Computed values

1. Sn diffusion along the Σ3 (111)[1-10] symmetric tilt grain boundary in fcc Rh: RPBE (remark: the same calculation in r2SCAN missed its lab check) ΔE for moving the solute from its most stable bulk Rh site to the segregation site (negative = downhill) -0.03 eV
2. silicon diffusion along the coincidence-site-lattice interface between rhodium (111) and nitrogen-terminated TiN(111), surface cell ratio 16:13, misorientation 13.9°, ε1 = -0.4% and ε2 = -0.4% in TiN: DFT-PBEsol (remark: the same calculation in r2SCAN missed its lab check; an idealized interface) ΔE for moving the solute from its most stable bulk Rh site to the segregation site (negative = downhill) -0.19 eV